{"formula": "Mn-Ir-Ga compound MnIr2Ga4", "sg": "R-3m, No. 166", "xc": "DFT (r2SCAN)", "magnetisation [T]": 0.38, "spin polarisation at Fermi level [%]": -28}
{"formula": "Hg(PF6)I", "sg": "P1, No. 1", "xc": "r²SCAN+rVV10", "hole density of states mass [m_e]": 7.2, "effective density of valence states at 300 K [per cm³]": 4.9e+20, "distance to the next valence band [eV]": 0.56}
{"formula": "CsFePuCl6 (cesium iron plutonium chloride)", "sg": "C2, No. 5", "xc": "hybrid DFT (HSE06)", "calculated band gap [eV]": 3.42}
{"formula": "Y-Co-Al compound YCoAl2", "sg": "Cmcm, No. 63", "xc": "DFT (r2SCAN)", "colour CIELAB (L*)": 77, "colour CIELAB (a*)": 1, "colour CIELAB (b*)": -2, "colour CIELAB (C*)": 3}
{"formula": "Na6BaI8 (sodium barium iodide)", "sg": "Fm-3m, No. 225", "xc": "DFT (r2SCAN)", "r2SCAN gap without the coupling [eV]": 4.38}
{"formula": "NaEuTiNbO6F", "sg": "Imma, No. 74", "xc": "DFT (r2SCAN)", "magnetisation [T]": 0.52}
{"formula": "Mg-Nb-Rh compound MgNbRh2", "sg": "Fm-3m, No. 225", "xc": "DFT (r2SCAN)", "formation energy [eV/atom]": -0.54}
{"formula": "La-Ni-Zn compound La3Ni6Zn5", "sg": "Immm, No. 71", "xc": "DFT (r2SCAN)", "permittivity at 633 nm (ε1)": -2.5, "permittivity at 633 nm (ε2)": 23}